Computed values

Task: estimate the DFT-PBEsol result for Ir3Sn4 (C2/m, monoclinic) (uniaxially strained by -3.6% along [100], zero transverse strain).
Answer: calculated band gap 0.00 eV

Task: estimate the HSE06+D3 result for C4H10N4Te2 (P-1, triclinic) (at 4 gigapascals).
Answer: calculated band gap 2.81 eV

Q: What does DFT-r2SCAN give for MoTi4N5 (I4/mmm, tetragonal)?
A: The calculated band gap is 0.00 eV.

Q: What does TASK give for La4Ru4AlGa (C2) (+2.4% biaxial strain in the (100) plane)?
A: The calculated band gap is 0.00 eV.